AlFe3B in Pm-3m, No. 221 | DFT (LDA) (remark: doubtful: it includes the strain energy of another functional's geometry) | enthalpy of formation -0.14 eV/atom
Ni3PtFe4 in C2/m, No. 12, +1.5% biaxial strain in the (001) plane | EAM (force field) | cell volume per atom 11.5 A^3/atom
AlCd in R-3m, No. 166 | DFT-PBE | ρ 5.751 g/cc
NiCo2RuSi8 in P2/m, No. 10, +1% biaxial strain in the (001) plane, other dimensions held | SCAN (remark: doubtful: the average over energy may be far from the value at the Fermi level itself, and can even change the other way) | density of states within about 0.4 eV of the Fermi energy 0.324 states/eV per atom